Simulation summary

Crystal; Space group; System; Functional; Remark; Result
[Co(SO₄)(OH)(H₂O)₄]- in aqueous media; -; "octahedral, quartet, ligand bound by 1 sulfuryl O; ligand, in any protonation state: sulfate"; ωB97M-V/SMD//B3LYP-D4 with no outer waters; -; "intrinsic atomic orbital partial charge on cobalt 1.39 e; SO₄ ligand charge (IAO) -1.71 e; mean IAO fragment charge per aquo ligand 0.03 e; IAO charge on the hydroxide ligand -0.79 e; IAO charge on the most positive H 0.426 e; Nα − Nβ on Co 2.77"
unsupported 5-cation-layer Hf₀.₅Zr₀.₅O₂ (-111) slab cleaved from the monoclinic P21/c phase; -; Hf/Zr/Hf/Zr plane sequence, 4 substitutional NH on O sites per side per 44 Å² cell; LDA on r²SCAN+rVV10 geometries; "not checked against measurements; sensitive to the arrangement of H"; unsigned vacuum potential jump ΔV_vac between opposite faces 0.39 eV
the aqueous cleavage of the Si-N bond of Si(OSiH3)3-NHSiH3 (a cluster model of silicon oxynitride) by HF2⁻; -; 3 further explicit waters, etchant at 1 mol/L, associative path; ωB97M-V/C-PCM//B3LYP-D4; "this method missed its lab check; ωB97M-V's Si-N barriers are far below those from measured etch rates"; "activation free energy at 25 °C (largest rise from the reactants or any earlier minimum) 55.8 kJ/mol; log10 of the pseudo-first-order Eyring rate constant per bond in s⁻¹ at 25 °C and 1 mol/L etchant 3.0"
clean (0001) surface of cobalt; -; "reaction [C2H3O2]* + Ru(tmm)(CO)3 → [C2H3O2]Ru(tmm)(CO)2* + CO (Ru(tmm)(CO)3 = tricarbonyl(trimethylenemethane)ruthenium) at a full inhibitor layer of acetic acid (bound by AcOH → C2H3O2* + ½ H2; 6.8 per nm²), A = 1.47 nm², P = 10 Pa"; transition-state theory on optB88-vdW//r²SCAN+rVV10; "not checked against measurements; from a constrained structure, not a true saddle; with estimated vibrations"; "Arrhenius activation energy at 250 °C, relative to the adsorbed state 1.88 eV; log10 of the rate constant from the adsorbed state in s⁻¹ at 250 °C -5.7; log10 of the backward rate constant (s⁻¹) at 250 °C 4.9; log10 of the reactive sticking coefficient at 250 °C -18.7"
reactant-complex minimum on the gas-phase potential energy surface for the oxidative addition Rh(CH₂CHCH₂)(CO) + SiH₂Cl₂ → RhH(CH₂CHCH₂)(SiHCl₂)(CO); -; multiplicity = 1; PBE0-D3(BJ)//ωB97X-D3(BJ); not checked against measurements; H − H(separated reactants) at 298 K -107.7 kJ/mol
TiCl₄ adsorbed on the clean TaC(100) surface; -; not dissociated, surface concentration 0.78E14 cm-2; r²SCAN+rVV10; -; "surface deformation energy 0.93 eV; deformation energy of the adsorbate 3.16 eV; adsorbate-slab interaction energy, excluding deformation energies -8.81 eV; non-local dispersion part of the adsorption energy -0.70 eV; change in zero-point energy upon adsorption 0.04 eV; largest harmonic wavenumber of the adsorbed species 344 cm-1"
amorphous TiO₂ film surface with an areal OH density of 4.1/nm²; -; "tetrakis(dimethylamido)titanium adsorbed on a full inhibitor layer of butanethiol (bound by BuSH + OH* → C4H9S* + H2O; 2.7 per nm²), A = 1.46 nm², P = 10 Pa"; transition-state theory on r²SCAN+rVV10; "not checked against measurements; one patch of a glass that a learned potential made; with estimated vibrations"; base-10 logarithm of the equilibrium fractional coverage of the intact adsorbate at 250 °C, without reactions -6.9
tetragonal Ta₅Sb₄; I4/m, #87; DFT-r2SCAN optimised crystal structure; LAK; -; "product of bulk resistivity and electron mean free path for current along a, with constant mean free path 29.4 ×10⁻¹⁶ Ω m²; c-axis ρ₀λ figure of merit in the constant-mean-free-path approximation 20.9 ×10⁻¹⁶ Ω m²; resistivity-mean free path product ρλ in the constant-λ approximation (from the orientationally averaged conductivity) 25.9 ×10⁻¹⁶ Ω m²"
InP; F-43m; under a constant hydrostatic pressure of 4 GPa, in tension along [111], other stresses relaxed, stress and strain counted from the hydrostatic state; DFT (r2SCAN); -; "ΔH at tensile strain ε = 1% 0.9 meV atom⁻¹; ΔH at tensile strain ε = 2.5% 5.7 meV atom⁻¹; ΔH at tensile strain ε = 5% 22.5 meV atom⁻¹; ΔH at tensile strain ε = 7.5% 50.2 meV atom⁻¹; ΔH at tensile strain ε = 10% 88.0 meV atom⁻¹; ΔH at tensile strain ε = 12.5% 134.7 meV atom⁻¹"
interstitial molecular O₂ in amorphous InGaZnO₄ quenched at 3 K/ps; -; site beside a cavity, triplet O₂ when q = 0, no metal–O bond at either end, n-type limit with EF at the CBM, vs. O₂ gas; DFT (r2SCAN); "a learned potential made the glass; not checked against measurements, and a related check on crystals missed; without dispersion; one site in one model"; defect formation energy E^f[X^q] for q = 0 0.67 eV
bare monoclinic HfO2(001); -; ordered monolayer of the phosphonic acid C8H19O3P (R-PO(OH)2 → RPO3H* + H*, R = octyl, H* on a surface anion), 3.79 molecules per nm², 1 per cell; rev-vdW-DF2; -; "number of gauche defects in the tails 0 per cell; mean number of surface anchoring bonds 3 per molecule; average O(molecule)–Hf(surface) bond distance 2.29 angstrom"
(110)-cut slab of B1-MgO (Fm-3m) with 10 cationic layers and vacuum on both sides; -; 2×2 cell, with 1 × (O replaced by 2 F) on each face per 50 Å² cell; r²SCAN+rVV10; "not checked against measurements; the k-mesh can miss a band edge"; bulk-referenced electron affinity (average of the two surfaces) 1.02 eV
amorphous In2O3; -; "O atom (bonded to 4 In; 3.28 Å from the defect) at an O vacancy holding one H (charge +1; as H on metal; the missing O was bonded to 3 In; nearest metals In at 2.3 Å, In at 2.7 Å, In at 2.8 Å, In at 2.8 Å and In at 3.6 Å)"; HSE06 on r²SCAN geometries; "such values missed their lab check; a learned potential made the glass"; C_Q(¹⁷O) -2.29 MHz
surface decomposition of CH₃CH(CH₃)NCH₂* to CH₃CH(CH₃)NCH* + H* on the Si termination of CoSi₂(111); -; -; harmonic transition-state theory on r²SCAN+rVV10//rev-vdW-DF2; the same calculation in rev-vdW-DF2 missed its lab check on barriers; "200 °C forward rate constant, log10(k/s⁻¹) 8.3; 300 °C forward rate constant, log10(k/s⁻¹) 9.3; 400 °C forward rate constant, log10(k/s⁻¹) 9.9; log10 of the reverse rate constant in s⁻¹ at 300 °C, per site at unit coverages 4.9; log10 of the reaction probability per gas-surface collision at 300 °C 0.0"
hexagonal GaN; -; Nᵢ defect, total magnetic moment 1 μB for q = +2 and 2 μB for q = +1; hybrid DFT (HSE06); such values missed their lab check; photoluminescence linewidth at 0 K for recombination of a conduction-band electron with the defect in charge state +2 0.53 eV
TiCl adsorbed on Al-terminated Al3Ti(110); -; -; r²SCAN+rVV10//rev-vdW-DF2; the same calculation in rev-vdW-DF2 missed its lab check; formation energy with Ti(s), HCl(g) and H₂(g) as reference states -1.92 eV